We ran PBEsol on the (0001) face of Pt₂Rh (space group P-3m1) (13.6 Å thick layer) and found that its density of states within about 0.2 eV of the Fermi level is 2.024 states/eV per atom.
When a (001)-oriented slab of NiSi (thickness ~8 Å, Al replacing the outermost Si atoms) is calculated with LDA (remark: doubtful), the density of states within about 0.2 eV of the Fermi level is 0.355 states/eV per atom.